First-principles data

GGA-PBEsol predicts that ordered Hf₀.₅Zr₀.₅Si (Cmmm, No. 65) (remark: doubtful: it includes the strain energy of another functional's geometry) has a formation energy of -0.60 eV per atom.
AM05 predicts that cubic Laves phase SrPd₂ has a calculated band gap of 0.00 eV.
GGA-PBE predicts that Sr2ZrSnO6 (P4/mmm) has a mean electron effective mass of 0.33 electron masses.
GGA-PBEsol predicts that W₂MoSi₆ (C222, No. 21) has a lowest optical phonon at the zone centre (negative if imaginary) of 156.0 cm⁻¹.
LDA gives SnGe₇Si₄ (Cm, No. 8) (remark: doubtful: the gap is so narrow that the bands may be crossed or inverted) a calculated band gap of 0.10 eV.
In experiments on InGaO3 (β-Ga2O3 type, C2/m), the band gap is 3.3 eV (approximate). PBE+D3 gives InGaO₃ II a calculated band gap of 1.30 eV.
GGA-PBEsol predicts that ordered BiGa₀.₅In₀.₅S₃ (P6̄m2, No. 187) has a volume of 24.3 Å³ per atom.
GGA-PBEsol predicts that RuCo2Ni2Si10 (R3m) (at 1.5 GPa) has a volume of 13.0 Å³ per atom.